Calculated properties

amorphous Si2N2O with 1.7 NH2, 3.4 OH and 3.4 NH per nm², reaction NH2* + N2H4 → NHNH2* + NH3 (surface group's replacement), 1.18 nm² cell; r2SCAN+rVV10 (remark: its edge-sharing tetrahedra may be unusually reactive; one patch of a glass that a learned potential made); zero-point correction to the reaction energy (from the separated reactants to the separated products): -0.01 eV
InF3(01-12), ligand transfer F* + SiCl4 → Cl* + SiFCl3, which hands Cl to a top In atom (originally bonded to 6 F; already with 1 Cl in place of as many F), 1.17 nm² cell; r2SCAN+rVV10 (remark: other bonds change too; the product has a lower form); zero-point correction to the reaction energy (from the separated reactants to the separated products): 0.01 eV
clean Si(001)-2×1, strained by −1.5% in its plane, reaction Sb (adatom) + Si (top layer) → Sb (top layer) + Si (adatom) (an adatom's exchange into the top layer), 2.29 nm² cell; r2SCAN+rVV10; zero-point correction to the reaction energy: 0.01 eV
C(100)-(2×1):H diamond, singly H-terminated dimer atoms, etch step (*C)2(*CH)CH + O(g) → (*C)2(*CH)C• + OH(g) (O• taking H), simulation cell with a 1.01 nm² cross-section parallel to the surface; r2SCAN+rVV10 (remark: other bonds change too); zero-point correction to the reaction energy (from the separated reactants to the separated products): -0.11 eV